DFT-r2SCAN gives Al1 As8 Ga4 In3 in P3m1 (remark: doubtful: it includes the strain energy of another functional's geometry) an InGaAs2–AlGaAs2 mixing energy (P3m1 endmembers as reference) of 0.056 meV per atom.
HSE06+D4 predicts that Al2 As6 Ga3 In1 in P31m (remark: doubtful: it includes the strain energy of another functional's geometry) has an InGaAs2–AlGaAs2 mixing energy (P3m1 endmembers as reference) of -5.594 meV per atom.